Calculated properties

According to r2SCAN+U, CoCrRuO₆ in P4₂nm has a Co-site Vzz of -3.09 ×10²¹ V/m², a Co quadrupolar asymmetry parameter ηQ of 0.05, an absolute value of the nuclear quadrupole coupling constant of cobalt of 31.4 MHz, a max. NQR freq. (Co) of 6.73 MHz, a Cr-site Vzz of -4.84 ×10²¹ V/m² and a Cr quadrupolar asymmetry parameter ηQ of 0.76. At the r2SCAN+rVV10 level, C₁₀H₁₈CaCl₂F₂N₂O₄ in P2₁ shows a Ca-site Vzz of 1.42 ×10²¹ V/m², a Ca quadrupolar asymmetry parameter ηQ of 0.99, an absolute value of the nuclear quadrupole coupling constant of calcium of 1.40 MHz and a max. NQR freq. (Ca) of 0.268 MHz. At the r²SCAN level, YRe₄B₄ in P4₂/nmc shows an Y-site Vzz of -3.70 ×10²¹ V/m², an Y quadrupolar asymmetry parameter ηQ of 0.00, a Re-site Vzz of -16.5 ×10²¹ V/m², a Re quadrupolar asymmetry parameter ηQ of 0.57, an absolute value of the nuclear quadrupole coupling constant of rhenium of 775 MHz and a max. NQR freq. (Re) of 220 MHz. According to r2SCAN+rVV10, Sr₆BiSb₂P in P2₁/c has a Bi-site Vzz of 23.6 ×10²¹ V/m², a Bi quadrupolar asymmetry parameter ηQ of 0.61, an absolute value of the nuclear quadrupole coupling constant of bismuth of 241 MHz, a max. NQR freq. (Bi) of 38.9 MHz, a Sb-site Vzz of -6.40 ×10²¹ V/m² and a Sb quadrupolar asymmetry parameter ηQ of 0.60.